DFT results

formula; symmetry; system; functional; remark; result
CoFCl; -; neutral vacancy on the Co sublattice in a sheet, cell size N_atoms = 36; hybrid DFT (HSE06); doubtful; conduction band minimum below the vacuum level 6.7 eV
TlVF2; R-3m; (11-20) slab, film thickness 9.8 Å; DFT-PBEsol; -; "N(E) within ~0.2 eV of EF 0.426 states/eV per atom; spin polarization near the Fermi level 59.95 %; maximum atom-resolved spin moment 2.333 Bohr magnetons"